Task: estimate the r2SCAN result for Co<sub>3</sub>Pt<sub>2</sub>Cu<sub>7</sub> (space group P2/m).
Answer: average distance d<sub>avg</sub> from Co to the 12 nearest atoms 2.582 Å and average distance d<sub>avg</sub> from Pt to the 12 nearest atoms 2.602 Å

Q: What does HSE06 give for the (110) surface of HgZn2S3 (space group P21) (11.4 Å film)?
A: The surface formation energy is 0.3 J/m2.

Task: estimate the PBEsol result for a substitutional Ni impurity at the Pd site (Ni<sub>Pd</sub>) (next to 4 Cu, 5 Pd and 3 Y) in Y<sub>2</sub>Pd<sub>5</sub>Cu<sub>5</sub> (space group Pmmm) (substitution level 1/10).
Answer: D(E) averaged from about 0.4 eV below to about 0.4 eV above E<sub>F</sub> 0.362 states/eV per atom

Q: What does MACE-MPA-0+D3(BJ) (machine-learned potential) give for YScO<sub>3</sub> (10-11) (space group R-3) (18.2 Å thick)?
A: The surface formation energy is 2.0 J/m2.

Task: estimate the HSE06 result for Sc<sub>3</sub>RhCo<sub>2</sub> (101) (space group P4/mmm) (11.8 Å thick).
Answer: work function φ 3.4 eV

Q: What does PBEsol give for ordered Hg<sub>0.25</sub>Zn<sub>0.75</sub>Se (space group Pmn2<sub>1</sub>)?
A: The Hill-averaged shear modulus G<sub>H</sub> is 23.80 GPa, the VRH Young's modulus is 63.18 GPa and the Poisson's ratio (Hill) is 0.327.

Q: What does r2SCAN+rVV10 give for Zn<sub>25</sub>Fe<sub>2</sub>Se<sub>27</sub> (space group R3m) (widely separated impurity pair) (remark: doubtful: it includes the strain energy of another functional's geometry)?
A: The pair association energy (negative favors association) is -0.030 eV.

Task: estimate the r2SCAN result for TiNbMo<sub>4</sub>Ru<sub>2</sub> (11-20) (space group R-3m) (8.8 Å thick).
Answer: D(E) averaged from about 0.2 eV below to about 0.2 eV above E<sub>F</sub> 0.892 states/eV per atom

Q: What does PBEsol give for ordered PtSe<sub>0.5</sub>S<sub>0.5</sub> (space group P4/mmm)?
A: The incompressibility is 164 GPa.

Q: What does HISS give for the (110) surface of RuIr3 (space group P4/mmm) (9.5 Å film) (remark: doubtful)?
A: The D(E) averaged from about 0.2 eV below to about 0.2 eV above E<sub>F</sub> is 0.821 states/eV per atom.

Task: estimate the PBEsol result for WNi<sub>2</sub> (10-10) (space group P6/mmm) (7.0 Å thick).
Answer: work function φ 5.0 eV

Q: What does r2SCAN+rVV10 give for CaScInO4 (space group Cmc21) (remark: doubtful: it includes the strain energy of another functional's geometry)?
A: The E<sub>form</sub> is -3.0 eV/atom.

Task: estimate the HSE06+D3(BJ) result for a substitutional Hg impurity at the Sb site (Hg<sub>Sb</sub>) in SbAsS<sub>3</sub> (space group Pnma) (substitution level 1/8) (remark: doubtful: the cells may differ in a second way, such as a distortion that only some of them made, so their differences needn't come from the stated change).
Answer: theoretical widest gap in the density of states around E<sub>F</sub> 1.837 eV and theoretical ε(lowest unoccupied) − ε(highest occupied) 0.000 eV
Measurements on SbAsS3 (amorphous) find an optical gap of 1.87 eV (film, 298 K, indirect allowed Tauc fit, after 532 nm laser illumination, optical transmission).

Task: estimate the r2SCAN result for a neutral Ir-on-Ga antisite in Sr2Ir2GaSi (space group P4mm) (24-atom cell).
Answer: mean radial displacement of the defect's first coordination shell (positive outward) -0.049 Å and displacement d<sub>max</sub> of the most displaced host atom 0.114 Å

Q: What does AM05 give for ordered Ga<sub>0.75</sub>Al<sub>0.25</sub>P<sub>0.25</sub>As<sub>0.75</sub> (11-20) (space group P3m1) (9.9 Å thick)?
A: The theoretical min. direct gap is 1.672 eV.

Task: estimate the mBEEF result for Ba2SrZr2PbO9 (space group P-3m1).
Answer: volume 15 A^3/atom